Calculated properties

1. Ga7P3As4 (space group #160): r²SCAN length of lattice vector a 3.941 Å, c-axis lattice parameter 67.60 Å, crystallographic density Dx 4.825 g/cm3, mean nearest-neighbour distance 2.398 Å
2. Sc2HfInC (space group #123), +0.5% uniaxial strain along [110]: r²SCAN DOS within ~0.2 eV of EF 0.392 states/eV per atom, strain energy 0.309 meV/atom, axial stress under uniaxial loading (tensile positive) 1.052 GPa
3. Cs2Rb6TeSe3 (space group #42): N12 volume per atom 47 Å³ per atom
4. BaMg2PtAu (space group #107): rMS-RPBEl heat of formation -0.7 eV/atom